According to BEEF-vdW, MgLaSc2Pd4 in R-3m, No. 166 (remark: doubtful: it includes the strain energy of another functional's geometry) has a formation enthalpy of -0.77 eV/atom.
According to mBEEF, Mg5Zn2O7 in Immm (remark: doubtful: it includes the strain energy of another functional's geometry) has a formation enthalpy of -2.56 eV/atom.